Simulation summary

[HSEsol] B1 strontium oxide: formation energy from the elements = -2.86 eV per atom; vs expt.: formation enthalpy -144.4 kcal/mol, or -3.131 eV/atom (298 K)
[optB88-vdW] In4(P2S6)3 [P21/c]: calculated smallest direct gap = 1.41 eV